r2SCAN+rVV10 gives the reaction B-O + H2 → B-H + H-O of one molecule with one B-O bond in borosilicate glass with four B to 15 Si (modelled as Si30B8O72) (at one 1.37 Å bond picked as typical, with the attacked B bonded to 3 O, and the leaving O to 1 B and 1 Si at an angle of 118° to the bond, before the molecule comes) (remark: the glass is a bond-switching model) a Bader charge of the attacked B of 2.43 e and a Bader charge of the leaving O of -1.62 e.